Calculated properties

r2SCAN ΔSCF on r2SCAN+rVV10 geometries predicts that a surface Ir atom (bonded to H and 9 Ir, and to Se of the adsorbate; 0.1 Å above the adsorbate-free surface's top heavy atom) beside reacted H2Se (split into Se (on Ir) and 2 × H (on Ir)) on bare Ir(111) (coverage 0.98 per nm²) (remark: its lab check passed, but had no case like this; other products may be lower) has an Ir 4f7/2 core-level binding energy (CLBE, Fermi-level reference, aligned to one measured peak) of 60.55 eV, an Ir 4f7/2 relative binding energy (substrate line set to zero) of -0.26 eV, an Ir 4f7/2 BE shift from the substrate line (initial-state part only) of -0.33 eV and an Ir 4f7/2 final-state shift vs. the substrate line of 0.07 eV.